We ran r2SCAN ΔSCF on r2SCAN+rVV10 geometries on a surface Hf atom (bonded to 6 O; 0.8 Å below the adsorbate-free surface's top heavy atom) beside intact adsorbed SiMe2(NMe2)2 on bare (001) surface of monoclinic HfO2 (θ = 0.95 nm⁻²) (remark: its lab check passed, but had no case like this; the surface is metastable, as it has a lower form; a bond of the surface opens; less sure for a transition metal in a compound) and found that its Hf 4f7/2 binding energy shift relative to the substrate peak is -0.28 eV, its Hf 4f7/2 core-level shift excluding final-state screening, relative to the same line of the substrate is -0.36 eV and its final-state contribution to the Hf 4f7/2 core-level shift relative to the substrate peak is 0.08 eV.